tungsten mononitride (WN) in P6$_3$mc, (10-10) slab, 10.0 Å thin film by PBEsol -> nearest-neighbor distance averaged over all atoms 1.986 Å, separation of the film's two opposite outermost atomic planes 8.698 Å, min. internuclear distance 1.953 Å
Pd2GeSi in Pmn21, (100) surface, 7.0 Å film by PBE -> nearest-neighbor distance averaged over all atoms 2.432 Å, separation of the film's two opposite outermost atomic planes 5.159 Å, min. internuclear distance 2.367 Å
NaLiGa$_8$ (010) surface in C2/m, 8.4 Å thin film by PBEsol -> nearest-neighbor distance averaged over all atoms 2.634 Å, separation of the film's two opposite outermost atomic planes 6.551 Å, min. internuclear distance 2.457 Å
InBP$_2$ (11-20) surface in R3m, 5.4 Å thin film by PBEsol -> nearest-neighbor distance averaged over all atoms 2.071 Å, separation of the film's two opposite outermost atomic planes 4.342 Å, min. internuclear distance 1.902 Å
CdZn4SSe4 in Imm2, (100) surface, 4.1 Å film by PBE -> nearest-neighbor distance averaged over all atoms 2.378 Å, separation of the film's two opposite outermost atomic planes 2.908 Å, min. internuclear distance 2.302 Å
ZrPI in P3m1, 2D slab, layer count 2 by PBE+D3(BJ) -> nearest-neighbor distance averaged over all atoms 2.697 Å, distance between the outermost atomic planes 9.615 Å, mean spacing of neighbouring layers 6.323 Å
TiVSnS$_6$ in Cm, 2D slab, layer count 2 by PBE+D3(BJ) -> nearest-neighbor distance averaged over all atoms 2.401 Å, distance between the outermost atomic planes 8.557 Å, mean spacing of neighbouring layers 5.565 Å
LiCuIn$_4$ (100) surface in I422, 6.7 Å thin film by PBE -> nearest-neighbor distance averaged over all atoms 2.771 Å, separation of the film's two opposite outermost atomic planes 5.457 Å, min. internuclear distance 2.701 Å
aluminum monoxycarbide (Al$_2$CO) in P-6m2, (11-20) slab, 8.7 Å thin film by PBE -> nearest-neighbor distance averaged over all atoms 1.945 Å, separation of the film's two opposite outermost atomic planes 7.191 Å, min. internuclear distance 1.896 Å
triclinic ruthenium tetraphosphide (010) surface, 13.2 Å thin film by PBE -> nearest-neighbor distance averaged over all atoms 2.233 Å, separation of the film's two opposite outermost atomic planes 12.55 Å, min. internuclear distance 2.164 Å
gray arsenic in R-3m, 2D slab, layer count 2 by PBE+D3(BJ) -> nearest-neighbor distance averaged over all atoms 2.510 Å, distance between the outermost atomic planes 4.927 Å, mean spacing of neighbouring layers 3.581 Å
strontium iodide (SrI$_2$) in Pnma, (100) slab, 6.3 Å thin film by PBE -> nearest-neighbor distance averaged over all atoms 3.326 Å, separation of the film's two opposite outermost atomic planes 3.499 Å, min. internuclear distance 3.326 Å
B33 ZrNi (010) surface in Cmcm, 14.8 Å thin film by r2SCAN -> nearest-neighbor distance averaged over all atoms 2.628 Å, separation of the film's two opposite outermost atomic planes 12.67 Å, min. internuclear distance 2.587 Å
ε-Ti2N in P42/mnm, (100) surface, 4.9 Å film by PBEsol -> nearest-neighbor distance averaged over all atoms 2.004 Å, separation of the film's two opposite outermost atomic planes 3.712 Å, min. internuclear distance 1.964 Å
zirconium molybdate (ZrMo$_2$O$_8$) in P-3m1, 2D slab, layer count 2 by PBE+D3(BJ) -> nearest-neighbor distance averaged over all atoms 1.791 Å, distance between the outermost atomic planes 12.99 Å, mean spacing of neighbouring layers 6.033 Å
nickel(II) telluride (NiTe), slab model of the (10-10) surface, approximately 10 Å thick, with S on the outermost Te sites by PBEsol -> nearest-neighbor distance averaged over all atoms 2.508 Å, distance between the outermost atomic planes 8.184 Å, substituent–host NN distance in the slab 2.457 Å